Calculated properties

1. Ni1 O6 Sc2 Sn1 (#146): r²SCAN+U average Bader volume per Ni atom 9.3 Å3, average Bader volume per Sc atom 8.5 Å3, average Bader volume per Sn atom 10.1 Å3, average Bader volume per O atom 13.0 Å3
2. Ca1 Mg30 Nb1 O32 (#123): r2SCAN meta-GGA average Bader volume per Ca atom 9.6 Å3, average Bader volume per Mg atom 4.5 Å3, average Bader volume per Nb atom 13.5 Å3, average Bader volume per O atom 14.2 Å3
3. H1 Na2 O3 P1 (#14): r2SCAN meta-GGA average Bader volume per Na atom 8.6 Å3, average Bader volume per H atom 9.3 Å3, average Bader volume per P atom 3.6 Å3, average Bader volume per O atom 17.8 Å3
4. F9 K4 O4 P1 Ti2 (#14): r2SCAN meta-GGA average Bader volume per K atom 19.5 Å3, average Bader volume per Ti atom 6.5 Å3, average Bader volume per P atom 2.8 Å3, average Bader volume per O atom 16.6 Å3, average Bader volume per F atom 15.7 Å3
5. Ag1 Bi2 In3 (#63): r²SCAN+rVV10 average Bader volume per Ag atom 22.6 Å3, average Bader volume per In atom 25.8 Å3, average Bader volume per Bi atom 31.3 Å3
6. L12 YbPd3: r2SCAN meta-GGA average Bader volume per Yb atom 13.3 Å3, average Bader volume per Pd atom 18.1 Å3
7. Hf1 In1 V4 (#216): r2SCAN meta-GGA average Bader volume per Hf atom 16.3 Å3, average Bader volume per V atom 15.1 Å3, average Bader volume per In atom 21.9 Å3
8. Ca2 Pt2 Sr1 (#127): r2SCAN meta-GGA average Bader volume per Sr atom 25.2 Å3, average Bader volume per Ca atom 15.0 Å3, average Bader volume per Pt atom 36.9 Å3